Simulation summary

Task: estimate the DFT-r2SCAN result for a neutral Sb antisite on the S site in CoSbS (cobalt sulfoantimonide) [P213] (24-atom supercell).
Answer: average outward relaxation of the first-neighbor shell around the defect 0.117 angstrom and largest host-atom relaxation distance 0.135 angstrom

Task: estimate the DFT-PBEsol result for a neutral Nb antisite on the Mo site in NbMo [Cmmm] (biaxial ε_∥ = -1.5% on (100), 32 atoms/cell).
Answer: average outward relaxation of the first-neighbor shell around the defect 0.022 angstrom and largest host-atom relaxation distance 0.026 angstrom

Task: estimate the DFT-r2SCAN result for a neutral Be antisite on the Mg site in MgBe2As2 [P-3m1] (45-atom supercell).
Answer: average outward relaxation of the first-neighbor shell around the defect -0.017 angstrom and largest host-atom relaxation distance 0.121 angstrom

Task: estimate the DFT-PBEsol result for a neutral Ca vacancy in B1 calcium monoselenide (32-atom supercell).
Answer: average outward relaxation of the first-neighbor shell around the defect 0.053 angstrom and largest host-atom relaxation distance 0.053 angstrom

Task: estimate the DFT-PBE result for a neutral Zn vacancy in ordered Mg0.6Zn0.4O [R-3m] (40-atom supercell).
Answer: average outward relaxation of the first-neighbor shell around the defect 0.089 angstrom and largest host-atom relaxation distance 0.100 angstrom

Q: What does DFT-PBE give for a neutral Sc vacancy in Sc2InN3 [Immm] (30-atom supercell)?
A: The average outward relaxation of the first-neighbor shell around the defect is 0.171 angstrom and the largest host-atom relaxation distance is 0.180 angstrom.

Q: What does PBE+D3(BJ) give for a neutral Mo vacancy (site 1 of 3) in ordered W0.25Mo0.75S2 [Pmm2] (24-atom supercell)?
A: The average outward relaxation of the first-neighbor shell around the defect is -0.016 angstrom and the largest host-atom relaxation distance is 0.029 angstrom.

Q: What does DFT-PBEsol give for a neutral In antisite on the Y site (site 3 of 3) in Y3Sc2InN6 [Pmm2] (24-atom supercell)?
A: The average outward relaxation of the first-neighbor shell around the defect is 0.003 angstrom and the largest host-atom relaxation distance is 0.069 angstrom.

Q: What does PBE+D3(BJ) give for a neutral Sn antisite on the S site (site 3 of 4) in Sn4S4Se3Te [P3m1] (36-atom supercell)?
A: The average outward relaxation of the first-neighbor shell around the defect is 0.083 angstrom and the largest host-atom relaxation distance is 0.167 angstrom.

Q: What does DFT-PBEsol give for a neutral Au antisite on the Co site in Co3Au [Pm-3m] (32-atom supercell)?
A: The average outward relaxation of the first-neighbor shell around the defect is 0.085 angstrom and the largest host-atom relaxation distance is 0.106 angstrom.

Task: estimate the DFT-r2SCAN result for a neutral N vacancy in Hf3N4 (trihafnium tetranitride) [I-43d] (28-atom supercell).
Answer: average outward relaxation of the first-neighbor shell around the defect -0.033 angstrom and largest host-atom relaxation distance 0.114 angstrom

Q: What does DFT-r2SCAN give for a neutral Si vacancy (site 2 of 3) in Si4GeSn3 [P2] (32-atom cell)?
A: The average outward relaxation of the first-neighbor shell around the defect is -0.284 angstrom and the largest host-atom relaxation distance is 0.637 angstrom.

Task: estimate the DFT-PBEsol result for a neutral Mo vacancy in WMoP3As [Cm] (36-atom supercell).
Answer: average outward relaxation of the first-neighbor shell around the defect -0.053 angstrom and largest host-atom relaxation distance 0.178 angstrom

Task: estimate the DFT-PBE result for a neutral Hf antisite on the Ba site in cubic perovskite barium hafnium sulfide (40-atom supercell).
Answer: average outward relaxation of the first-neighbor shell around the defect -0.223 angstrom and largest host-atom relaxation distance 0.223 angstrom

Q: What does DFT-r2SCAN give for a neutral In antisite on the K site in KInS2 [R-3m] (28-atom supercell)?
A: The average outward relaxation of the first-neighbor shell around the defect is -0.008 angstrom and the largest host-atom relaxation distance is 0.032 angstrom.

Q: What does DFT (LDA) give for a neutral In antisite on the Ga site in InGaMgO4 [R3m] (28-atom supercell)?
A: The average outward relaxation of the first-neighbor shell around the defect is 0.121 angstrom and the largest host-atom relaxation distance is 0.127 angstrom.

Task: estimate the DFT-PBE result for a neutral O vacancy (site 2 of 3) in SiO2 (silicon(IV) oxide) [Imma] (36-atom supercell).
Answer: average outward relaxation of the first-neighbor shell around the defect -0.301 angstrom and largest host-atom relaxation distance 0.307 angstrom

Task: estimate the DFT-PBE result for a neutral Ba vacancy in BaSrTi2O6 [P4mm] (40-atom cell).
Answer: average outward relaxation of the first-neighbor shell around the defect 0.046 angstrom and largest host-atom relaxation distance 0.073 angstrom

Task: estimate the DFT-PBE result for a neutral P-on-Al antisite in InAlP2 [P-4m2] (32-atom cell).
Answer: average outward relaxation of the first-neighbor shell around the defect 0.043 angstrom and largest host-atom relaxation distance 0.047 angstrom

Q: What does DFT-r2SCAN give for a neutral Ga vacancy (next to 1 As and 3 Sb) in Ga3Al2As2Sb3 [Cm] (30-atom supercell)?
A: The average outward relaxation of the first-neighbor shell around the defect is -0.314 angstrom and the largest host-atom relaxation distance is 0.359 angstrom.

Q: What does rev-vdW-DF2 give for a neutral W vacancy (next to 6 Te) in W2Mo2Se3Te5 [P3m1] (36-atom supercell)?
A: The average outward relaxation of the first-neighbor shell around the defect is -0.093 angstrom and the largest host-atom relaxation distance is 0.111 angstrom.

Q: What does DFT-PBEsol give for a neutral N vacancy (next to 1 Al and 3 B) in AlBN2 [P3m1] (biaxial ε_∥ = -1% on (0001), 36 atoms/cell)?
A: The average outward relaxation of the first-neighbor shell around the defect is 0.083 angstrom and the largest host-atom relaxation distance is 0.378 angstrom.

Q: What does DFT-PBE give for a neutral As vacancy (site 4 of 4) in ordered AlP0.25As0.75 [Cm] (32-atom supercell)?
A: The average outward relaxation of the first-neighbor shell around the defect is -0.200 angstrom and the largest host-atom relaxation distance is 0.660 angstrom.

Task: estimate the DFT-PBE result for a neutral N vacancy (site 8 of 8) in In2Ga5AlN8 [Pm] (32-atom supercell).
Answer: average outward relaxation of the first-neighbor shell around the defect -0.018 angstrom and largest host-atom relaxation distance 0.271 angstrom